First-principles data

DFT-PBEsol predicts that ZnNi2Sc3 [P4/mmm] has a lattice parameter a of 3.173 Å, a length of lattice vector c of 9.602 Å, a ρ_calc of 5.457 g/cm3, an average nearest-neighbor distance of 2.730 Å and an average bond length from Ni to its 8 closest atoms of 2.714 Å.
r2SCAN+rVV10 predicts that PtZrS3Te [P3m1] has a density of states within about 0.2 eV of the Fermi energy of 0.169 states/eV per atom.
DFT (LDA) predicts that ordered AgCa0.5Sr0.5Cl3 [R3] has an electron effective mass m* of 0.38 m0.
DFT-PBEsol predicts that Ag2RuW [I-4m2] (remark: without LO-TO splitting) has a highest phonon wavenumber at q = 0 (without LO–TO splitting) of 212 cm^-1.
DFT-PBEsol predicts that stannite HgCu2SiTe4 [I-42m] has a Voigt–Reuss–Hill shear modulus of 22.64 GPa, a Young's modulus (Voigt–Reuss–Hill average) of 59.88 GPa, a c11 of 75.99 GPa, a c12 of 46.17 GPa, a c13 of 47.21 GPa and a c33 of 72.46 GPa.
DFT-r2SCAN predicts that VGaO4 [I41/amd] (at a pressure of 6 GPa) has a lattice parameter a of 6.252 Å, a length of lattice vector c of 6.428 Å, a ρ_calc of 4.881 g/cm3, an average nearest-neighbor distance of 1.728 Å and a mean distance between the gallium site and the 8 closest atoms of 2.211 Å.
DFT-PBEsol gives Al3Ni2IrY3 [P-62m] a c33 of 136.3 GPa, a c44 of 51.83 GPa, a ν_VRH of 0.356, a longitudinal sound speed in the polycrystalline material of 4.775 km s⁻¹, a transverse sound velocity vt of the polycrystalline aggregate of 2.256 km s⁻¹ and a Debye temperature derived from elastic moduli of 287.6 K.
DFT-HSE06 gives CoSb2-type RhP2 a calculated band-gap energy of 0.00 eV. In experiments on it, the optical gap is 1.0 eV (powder, 298 K, approximate, diffuse reflectance).
PET-MAD-S 1.6 (machine-learned potential) gives In2GaAsSb2 [P-4m2] a lowest Γ-point phonon frequency excluding acoustic modes (imaginary reported as negative) of 35.14 cm^-1.
r2SCAN+rVV10 gives RuCo2Si2 [I4/mmm] (+2% (001) biaxial strain, out-of-plane dimension fixed) a net spin moment of 0.36 μB/atom.
HISS gives NbZrAs [I4/mmm] (ε_biax = -1.6% in the (001) plane) (remark: without LO-TO splitting) a highest phonon wavenumber at q = 0 (without LO–TO splitting) of 312 cm^-1.
rMS-RPBEl predicts that Pt2SiGe3 [Pn-3m] has a V/N of 17.6 A^3/atom.
DFT (LDA) gives TlAg2CsCl4 [P2/m] (remark: doubtful: it relaxed to a cell whose proportions differ from the given one's by over 8%) a calculated minimum direct band gap of 2.173 eV.
PET-OMat-S (machine-learned potential) predicts that SnAu2Sb [R-3m] (+1.5% (11-20) biaxial strain, out-of-plane dimension fixed) (remark: without LO-TO splitting) has a highest phonon wavenumber at q = 0 (without LO–TO splitting) of 108 cm^-1.
r2SCAN+rVV10 gives NiFe4Cr [F-43m] a density of states within about 0.2 eV of the Fermi energy of 0.817 states/eV per atom, a spin polarization around the Fermi energy of -26.46 % and a largest local magnetic moment (spin contribution) of 3.304 μB.
DFT-PBEsol predicts that FeK2GeTe4 [I-42m] has a largest local magnetic moment (spin contribution) of 3.237 μB.
DFT-HSE06 gives Y2Co2RhGe [C2/m] a longitudinal sound speed in the polycrystalline material of 4.939 km s⁻¹, a transverse sound velocity vt of the polycrystalline aggregate of 2.411 km s⁻¹ and a Debye temperature derived from elastic moduli of 318.9 K.
rSCAN gives Cu3PTe4 [P-43m] a formation enthalpy of -0.03 eV per atom.
DFT-r2SCAN predicts that SnGa2Ni2 [P-3m1] (-4.5% (0001) biaxial strain, out-of-plane dimension fixed) (remark: without LO-TO splitting) has a highest phonon wavenumber at q = 0 (without LO–TO splitting) of 286 cm^-1.
DFT-PBEsol gives cubic MnZrF6 [Fm-3m] (+1% biaxial strain in the (001) plane) (remark: doubtful: two programs disagree under PBEsol) a lowest Γ-point phonon frequency excluding acoustic modes (imaginary reported as negative) of 38.80 cm^-1.
PBEsol+SOC gives VClBr3 [Pmn21] (at a pressure of 4 GPa) a calculated band-gap energy of 0.00 eV.
PET-OMAD-S+D3(BJ) (machine-learned potential) gives ordered In0.25Ga0.75As [Amm2] a V/N of 23.3 A^3/atom.
DFT-PBEsol gives Ti2CO [R3m] a c13 of 113.8 GPa, a c33 of 533.9 GPa, a c44 of 115.1 GPa, an isotropically averaged Drude plasma energy of 2.258 eV, a Drude ħω_p (ab-plane component) of 2.451 eV and an intraband plasma frequency ωp (E ∥ c) of 1.812 eV.
rMS-RPBEl predicts that ordered AuAlSe1.5S0.5 [P1] has a harmonic mean of the directional hole effective masses of 0.440 m0 and a ΔE_mix vs. C2/c AuAlS2 and C2/c AuAlSe2 of 8.481 meV per atom.